Calculations on rhombohedral LaGaO$_{3}$ in #167 with r2SCAN yield an E$_{form}$ of -2.96 eV per atom. Calculations on Y$_{2}$CoSn$_{6}$ in #65 with r2SCAN yield an E$_{form}$ of -0.41 eV per atom. With r2SCAN, we obtain for BaCd2O3 in Imm2 an E$_{form}$ of -1.77 eV per atom. Calculations on Mg$_{2}$CdS$_{3}$ in #36 with r2SCAN yield an E$_{form}$ of -1.37 eV per atom. Calculations on NpBi$_{3}$ in #221 with r2SCAN yield an E$_{form}$ of -0.33 eV per atom. With HSE06, we obtain for Zn$_{2}$SiO$_{4}$ in #62 an E$_{form}$ of -2.10 eV per atom. As measured, Zn2SiO4 (trigonal, R-3) has a formation enthalpy of -1642 kJ/mol. With r²SCAN+rVV10, we obtain for ZnMnIn$_{4}$S$_{8}$ in #8 an E$_{form}$ of -0.83 eV per atom. Calculations on TcRh in #187 with r2SCAN yield an E$_{form}$ of -0.13 eV per atom. With r2SCAN, we obtain for Hf$_{2}$MoGe$_{2}$ in #127 an E$_{form}$ of -0.66 eV per atom. Calculations on Li$_{4}$ReO$_{5}$ in #87 with r2SCAN yield an E$_{form}$ of -2.08 eV per atom. Calculations on CdSb$_{2}$ in #164 with r²SCAN+D4 yield an E$_{form}$ of 0.05 eV per atom. Calculations on Cd$_{2}$ZnSe$_{2}$S in #8 with r2SCAN yield an E$_{form}$ of -0.81 eV per atom. With r2SCAN, we obtain for Tb$_{4}$RuTe in #62 an E$_{form}$ of -0.74 eV per atom. With r2SCAN, we obtain for RuSi$_{4}$P$_{4}$ in #1 an E$_{form}$ of -0.41 eV per atom. With r2SCAN, we obtain for CrAl$_{3}$ in #221 an E$_{form}$ of -0.17 eV per atom. Measurements on CrAl3 (phase not stated) find a formation enthalpy of -12 kcal/mol, or -0.13 eV/atom (298 K). Calculations on IrSbSe$_{4}$ in #2 with r²SCAN+rVV10 yield an E$_{form}$ of -0.25 eV per atom.